Computed values

We ran HSE06 on Y5AgIn4 [P4/mmm] and found that its near-Fermi-level density of states (DOS, window half-width ≈ 0.2 eV) is 0.481 states/eV per atom.
When a cadmium dopant on a gallium site in orthorhombic Ba₂InGaO₅ [#46] (substitution level 1/4) is calculated with r²SCAN (remark: doubtful: it includes the strain energy of another functional's geometry), the substitution energy E_sub is 4.4 eV.
When a neutral vacancy on the nitrogen sublattice (next to 1 Ga and 3 In) in rhombohedral ScIn₃GaN₅ [#160] (30-atom simulation cell) is calculated with HSE06 (remark: doubtful), the net magnetic moment of the simulation cell (spin only) is 0.500 μB and the largest atomic spin magnetic moment is 0.047 μB.
We ran r2SCAN+SOC on a titanium dopant on a tellurium site in β-tellurium trioxide (substitution level 1/8) and found that its net magnetic moment of the simulation cell (spin only) is 1.973 μB, its largest atomic spin magnetic moment is 0.213 μB and its magnitude of the largest atomic orbital magnetic moment is 0.002 μB.